| Crystal | Space group | Method | Remark | Result |
|---|---|---|---|---|
| Pt4Cu15Au | P4/mmm | r²SCAN | - | absorption cross section per unit volume of a small sphere in water from 400 to 700 nm 19 μm²/μm³; absorption cross section per unit volume of a small sphere in water from 700 to 1350 nm 4.1 μm²/μm³ |
| AgScS2 | P-3m1 | r²SCAN | - | B/G ratio 3.91; longitudinal speed of sound 4.72 km/s; shear wave velocity 2.06 km/s; Debye velocity 2.33 km/s; T_D 258 K; minimum phonon thermal conductivity 0.68 W m-1 K-1 |
| MgCu8Ga3 | P3m1 | r²SCAN | - | bare plasma frequency ω_pl 4.99 eV; r.m.s. Fermi speed 6.85 ×10⁵ m/s; λ × ρ_0 14.9 ×10⁻¹⁶ Ω m²; minimum plasma frequency 3.94 eV; largest principal plasma frequency 5.44 eV; electrical resistivity times electron mean free path (ρ·λ) for transport along the best axis 13.3 ×10⁻¹⁶ Ω m² |
| BaMnSi3O9 | P-6c2 | HSE06 | - | highest Mn on-site moment magnitude within atom-centered spheres 2.60 μB |
| SrPtSb | P-6m2 | r2SCAN+rVV10 | - | real part ε_1 of the complex permittivity for 633 nm light -5.2; Im(ε) at 633 nm 6.7 |
| Na4Er3YSe8 | R-3m | HSE06 | 4f levels left out | calculated energy gap 2.66 eV |
| Ti5MnFe6 | Immm | r²SCAN | - | Mn-site V_zz -0.16 ×10²¹ V/m²; EFG asymmetry parameter η at the Mn site 0.76; absolute value of eQV_zz/h at the manganese nucleus 1.29 MHz; highest Mn NQR frequency 0.355 MHz |
| Ca2WO5 | Pnma | r²SCAN | - | minimum tungsten–oxygen bond distance d_min 1.84 angstrom; minimum calcium–oxygen bond distance d_min 2.27 angstrom |
| La2CuGe3 | Pmm2 | r²SCAN | - | net spin moment 0.07 Bohr magnetons per atom |
| Ta5Ga | Cmmm | r²SCAN | - | interband imaginary permittivity ε″ at 3 eV 16; interband imaginary permittivity ε″ at 5 eV 15 |
| Mg2Pt5B | I4mm | r²SCAN | - | shear modulus μ 63.0 GPa; E-modulus 166 GPa; transverse contraction ratio 0.32; ρ 13.6 g/cm³; B 143 GPa; universal elastic anisotropy index 0.54 |
| RbLiSnSb2 | I-4m2 | r2SCAN+rVV10 | - | per-atom electron population of the occupied Rb(4p) states 6.0; barycentre of the filled part of the Rb 4p band referenced to the Fermi energy -11.98 eV; per-atom electron population of the occupied Sn(5s) states 1.4; barycentre of the filled part of the Sn 5s band referenced to the Fermi energy -7.92 eV; per-atom electron population of the occupied Sn(5p) states 2.6; per-atom electron population of the occupied Sb(5s) states 1.7 |
| RbK2InCl4 | P2/m | HSE06 | - | calculated direct gap E_g^dir 4.37 eV; calculated E_g (with SOC) 4.25 eV |
| Bi4GeSe7 | P-3m1 | r2SCAN+rVV10 | - | ∂E_g/∂p -142 meV/GPa; calculated volume deformation potential of the band gap a_V 4.69 eV; calculated volume deformation potential of the minimum direct band gap 4.69 eV; B 33.1 GPa |
| KRuV2O8 | C2/m | r²SCAN | - | volume 15.6 Å^3/atom |
| SrPdBr4 | I-4m2 | r²SCAN | - | r2SCAN E_g w/o SOC 1.17 eV |